First-principles data

In4GaAlSb6 (space group Cm), +2% uniaxial strain along [100] by PET-OMat-S+D3(BJ) (machine-learned potential) => strain energy per atom 1.484 meV/atom, uniaxial stress (tension positive) 0.743 GPa
In3AsSb2 (space group No. 119), +2.25% biaxial strain in the (001) plane by DFT (PBEsol) => strain energy per atom 5.801 meV/atom, mean in-plane stress σ∥ (positive = tensile) 1.270 GPa
InAlP2 (space group No. 115), +1% uniaxial strain along [110] by MS2 => strain energy per atom 0.494 meV/atom, uniaxial stress (tension positive) 0.736 GPa
alpha-germanium(II) telluride, +2% biaxial strain in the (0001) plane by DFT-LDA => strain energy per atom 6.382 meV/atom, mean in-plane stress σ∥ (positive = tensile) 1.981 GPa
wurtzite zinc(II) sulfide (space group No. 186), +1.5% uniaxial strain along [0001] by Stillinger-Weber (force field) => strain energy per atom 0.873 meV/atom, uniaxial stress (tension positive) 0.936 GPa
zinc-blende cadmium(II) selenide, +1.5% biaxial strain in the (111) plane by r2SCAN meta-GGA => strain energy per atom 3.428 meV/atom, mean in-plane stress σ∥ (positive = tensile) 1.266 GPa
BaCa2Ti3O9 (space group Cmmm), +1% biaxial strain in the (100) plane by PET-OMat-S (machine-learned potential) => strain energy per atom 2.493 meV/atom, mean in-plane stress σ∥ (positive = tensile) 3.211 GPa
BaSrTi2O6 (space group Fm-3m), -4.5% uniaxial strain along [111] by PET-OMat-S (machine-learned potential) => strain energy per atom 23.94 meV/atom, uniaxial stress (tension positive) -13.63 GPa
HgZnS2 (space group R3m), -2.4% biaxial strain in the (11-20) plane, other dimensions held by Stillinger-Weber (force field) => strain energy per atom 17.16 meV/atom, mean in-plane stress σ∥ (positive = tensile) -5.440 GPa
MgZnO2 (space group No. 160), +1.6% biaxial strain in the (0001) plane by DFT (PBE) => strain energy per atom 4.883 meV/atom, mean in-plane stress σ∥ (positive = tensile) 3.852 GPa
Zn2SSe (space group No. 156), -2.25% uniaxial strain along [0001] by DFT (PBE) => strain energy per atom 4.156 meV/atom, uniaxial stress (tension positive) -2.447 GPa
Zr2Ta3C5 (space group R-3m), -1.2% biaxial strain in the (0001) plane by MACE-MPA-0 (machine-learned potential) => strain energy per atom 6.870 meV/atom, mean in-plane stress σ∥ (positive = tensile) -7.806 GPa
ZrTi7N4 (space group No. 38), -2% uniaxial strain along [001] by PET-MAD-S 1.6 (machine-learned potential) => strain energy per atom 5.904 meV/atom, uniaxial stress (tension positive) -7.616 GPa
Na2Pd3Ni3Ge4 (space group P6/mmm), +1% uniaxial strain along [0001], other dimensions held by PET-OMat-S (machine-learned potential) => strain energy per atom 1.032 meV/atom, uniaxial stress (tension positive) 1.992 GPa
PbCaSb4O12 (space group P-31m), -2% uniaxial strain along [1-100] by PET-MAD-S 1.6 (machine-learned potential) => strain energy per atom 3.172 meV/atom, uniaxial stress (tension positive) -3.533 GPa
2H-carborundum, -1% uniaxial strain along [11-20] by GFN1-xTB (tight binding) => strain energy per atom 1.259 meV/atom, uniaxial stress (tension positive) -3.560 GPa
Ta2WMo2C5 (space group No. 156), +2% biaxial strain in the (0001) plane by PET-OMAD-S (machine-learned potential) => strain energy per atom 15.50 meV/atom, mean in-plane stress σ∥ (positive = tensile) 11.37 GPa
NiFe (space group P-6m2), +1.5% shear strain between [1-100] and [0001] by EAM (force field) => strain energy per atom 0.290 meV/atom, shear stress σs 0.547 GPa
NiPtCd2Al8 (space group P2/m), -0.75% biaxial strain in the (001) plane by MACE-MPA-0 (machine-learned potential) => strain energy per atom 0.900 meV/atom, mean in-plane stress σ∥ (positive = tensile) -1.012 GPa
Ca3In2As4 (space group Pnnm), +3% biaxial strain in the (010) plane, other dimensions held by MACE-MPA-0 (machine-learned potential) => strain energy per atom 14.06 meV/atom, mean in-plane stress σ∥ (positive = tensile) 2.607 GPa
pyrargyrite Ag3SbS3 (space group R3c), +2.4% biaxial strain in the (0001) plane, other dimensions held by PET-OMat-S+D3(BJ) (machine-learned potential) => strain energy per atom 5.726 meV/atom, mean in-plane stress σ∥ (positive = tensile) 1.678 GPa
Cd2SSe (space group P3m1), +1% uniaxial strain along [0001] by DFT (PBE) => strain energy per atom 0.420 meV/atom, uniaxial stress (tension positive) 0.610 GPa
HfPtS4 (space group No. 10), +3% biaxial strain in the (100) plane by r2SCAN+D3(BJ) => strain energy per atom 17.39 meV/atom, mean in-plane stress σ∥ (positive = tensile) 4.395 GPa
WMoSe4, sheet, +3.6% uniaxial strain in its plane, at right angles to a shortest lattice vector by PET-OMat-S (machine-learned potential) => strain energy per atom 11.85 meV/atom, 2D uniaxial stress σ (positive in tension) 3.269 N/m
Li4NCl (space group No. 166), -3% biaxial strain in the (0001) plane, other dimensions held by DFT (PBE) => strain energy per atom 8.901 meV/atom, mean in-plane stress σ∥ (positive = tensile) -3.978 GPa
K2HgO2 (space group I4/mmm), +0.5% uniaxial strain along [110] by DFT (PBEsol) => strain energy per atom 0.023 meV/atom, uniaxial stress (tension positive) 0.226 GPa
Hg3ZnCdSeTe4 (space group No. 8), +0.8% biaxial strain in the (010) plane by DFT (PBE) => strain energy per atom 0.815 meV/atom, mean in-plane stress σ∥ (positive = tensile) 0.520 GPa
hafnium germanate (HfGeO4) (space group No. 31), +1.6% biaxial strain in the (001) plane by DFT (PBE) (remark: doubtful: it includes the strain energy of another functional's geometry) => strain energy per atom -2.318 meV/atom
GeSi2O6 (space group C2), -2% uniaxial strain along [100] by rigid-ion Morse (force field) => strain energy per atom 0.990 meV/atom, uniaxial stress (tension positive) -1.127 GPa
MgCdW2O6 (space group No. 31), -3.6% biaxial strain in the (010) plane by DFT (PBEsol) (remark: doubtful) => strain energy per atom 25.95 meV/atom
LiNbO3-type manganese metastannate, -1.5% biaxial strain in the (0001) plane by rigid-ion Morse (force field) => strain energy per atom 4.868 meV/atom, mean in-plane stress σ∥ (positive = tensile) -4.463 GPa
In2GaAlO6 (space group R3), +3% uniaxial strain along [11-20], other dimensions held by DFT (PBEsol) => strain energy per atom 9.469 meV/atom, uniaxial stress (tension positive) 9.671 GPa